Crystal, Space group, Functional, Result
C₁₄H₁₂CuN₂O₈S₂, "P1̄, no. 2", r2SCAN+rVV10, distance between the nearest hydrogen and oxygen atoms 0.97 angstrom; distance between the nearest hydrogen and carbon atoms 1.08 angstrom; distance between the nearest carbon and oxygen atoms 1.24 angstrom; distance between the nearest nitrogen and carbon atoms 1.37 angstrom; C–C nearest-neighbor distance 1.38 angstrom; distance between the nearest oxygen and sulfur atoms 1.44 angstrom
CsCaZrF₇, "Cmcm, no. 63", r2SCAN meta-GGA, distance between the nearest zirconium and fluorine atoms 2.03 angstrom; distance between the nearest calcium and fluorine atoms 2.27 angstrom; distance between the nearest cesium and fluorine atoms 3.05 angstrom